Compound & Space group & Method & Result \\
\hline
K3Na5Cl8 & R-3m & r2SCAN+rVV10 & electron effective mass 0.43 m₀ \\
Sr$_4$Nb$_3$O$_{10}$(PO$_4$) & P1 & r²SCAN & electron effective mass 2.80 m₀ \\
Bi$_2$CdTcO$_6$ & R3 & r2SCAN shifted to the HSE06 gap & computed absorption onset energy minus bandgap 0.25 eV; photon energy hν at the 10 per micron onset of direct absorption 3.05 eV; optical absorption coefficient for vertical transitions at a wavelength of 589 nm 0.00 per μm; ideal PCE at 0.5 μm absorber thickness (direct transitions only) 7.4 % \\
Zr2Rh3Si & R-3m & r²SCAN & average QTAIM charge of Zr 1.57 e; average QTAIM charge of Rh -1.12 e; average QTAIM charge of Si 0.21 e \\
AuIn$_3$O$_6$ & P-1 & r²SCAN & hole effective mass m$_h$* at 10° from the b* axis 0.78 m₀; hole mass along an axis tilted 9° from [10−1] 2.6 m₀; hole effective mass at 21 degrees from the crystallographic a direction 5.0 m₀ \\
Y$_3$ScCu$_4$ & P4/mmm & r²SCAN & single-crystal elastic constant C11 129 GPa; single-crystal elastic constant C12 52.2 GPa; single-crystal elastic constant C13 53.6 GPa; single-crystal elastic constant C33 133 GPa; single-crystal elastic constant C44 37.3 GPa; single-crystal elastic constant C66 41.8 GPa \\
Tl2Sn3Se6 & C2/m & r2SCAN+rVV10 & average QTAIM charge of Tl 0.54 e; average QTAIM charge of Sn 1.19 e; average QTAIM charge of Se -0.78 e \\
NaMgTiCl$_6$ & C2/c & r2SCAN+U & N$_v$ at 300 K 2.3e+20 per cm³; separation of the two highest valence bands in the VBM spin channel 0.00 eV; energy distance to the opposite-spin VBM 1.69 eV \\
TlIn$_2$GaCl$_4$ & P2/m & r2SCAN+rVV10 & electron effective mass along [010] 0.29 m₀; electron effective mass m* parallel to the reciprocal axis a* 0.36 m₀; effective mass of electrons along the crystallographic c axis 0.38 m₀ \\
Li3Sr2HgSb4 & P-4m2 & r2SCAN+rVV10 & distance between the nearest lithium and antimony atoms 2.62 Å; distance between the nearest mercury and antimony atoms 2.89 Å; distance between the nearest strontium and antimony atoms 3.55 Å \\
MnAl3 & P42/mnm & r²SCAN & total solar absorptance of an opaque surface 51 %; luminous transmittance T$_{lum}$ for a 10 nm thin film 20 %; hyperbolic spectral bandwidth Δ(ħω) 0.00 eV; interband ε$_2$ averaged over 800–2500 nm 17 \\
YNb$_3$S$_6$ & P6$_3$/mcm & r2SCAN shifted to the HSE06 gap & long-wavelength refractive index 3.32; ε$_∞$ 11.0; 589 nm refractive index 4.52; double refraction at long wavelengths 0.556; birefringence at 589 nm 1.644; photon energy hν at the 1 per micron onset of direct absorption 1.72 eV \\
Mg3VO4 & P2/c & r2SCAN+U & electron effective mass 0.38 m₀ \\
SrCo$_2$Zn$_9$ & I4$_1$/amd & r²SCAN & magnetic moment per atom 0.00 μB per atom \\
Sc$_5$Cu$_2$Bi & I4/mcm & r²SCAN & volume 21.0 Å³/atom \\
CuBi₂SbO₆ & P2₁/c & r²SCAN & r2SCAN band gap without spin-orbit coupling 1.81 eV \\